{"formula": "titanium tetrachloride (TiCl4)", "sg": "P2_1/c, monoclinic", "xc": "revPBE", "remark": "it relaxed far from the starting structure", "energy of formation [eV/atom]": -1.65}
{"formula": "HoNiSb", "sg": "F-43m", "xc": "LDA", "energy of formation [eV/atom]": -0.99}
{"formula": "LaPd2As2", "sg": "I4/mmm, tetragonal", "xc": "BEEF-vdW", "energy of formation [eV/atom]": -0.86}
{"formula": "cubic rubidium sulfide", "xc": "rVV10", "energy of formation [eV/atom]": -1.11, "expt.": "formation enthalpy = -1.26 eV/atom (298 K)"}
{"formula": "scheelite-type barium molybdate", "xc": "RPBE", "energy of formation [eV/atom]": -2.48, "expt.": "formation enthalpy = -373.8 kcal/mol, or -2.702 eV/atom (298 K)"}
{"formula": "Yb2Ti2O7", "sg": "Fd-3m", "xc": "r²SCANh", "energy of formation [eV/atom]": -3.54}
{"formula": "bismuth germanate (Bi4Ge3O12)", "sg": "I-43d, cubic", "xc": "rVV10", "energy of formation [eV/atom]": -1.58}
{"formula": "silver tungstate (Ag2WO4)", "sg": "Pnn2, orthorhombic", "xc": "revPBE+D3", "energy of formation [eV/atom]": -1.12, "expt.": "Ag2WO4 (phase not stated): formation enthalpy = -221.2 kcal/mol (298 K)"}
{"formula": "CaCu5-type lanthanum pentanickel", "sg": "P6/mmm, hexagonal", "xc": "r²SCAN+rVV10", "energy of formation [eV/atom]": -0.23, "expt.": "formation enthalpy = -157.8 kJ/mol (298 K, direct reaction calorimetry)"}
{"formula": "α-nickel(II) sulfide", "sg": "P6_3/mmc, hexagonal", "xc": "optB88-vdW", "energy of formation [eV/atom]": -0.34, "expt.": "formation enthalpy = -92.8 kJ/mol (NiAs type, 298 K)"}
{"formula": "L12 PdCu3", "xc": "PET-MAD (a learned potential that was trained on r²SCAN), at its own relaxed structure and not DFT's", "energy of formation [eV/atom]": -0.10}
{"formula": "CsErZnSe3", "sg": "Cmcm, orthorhombic", "xc": "revPBE", "energy of formation [eV/atom]": -1.39}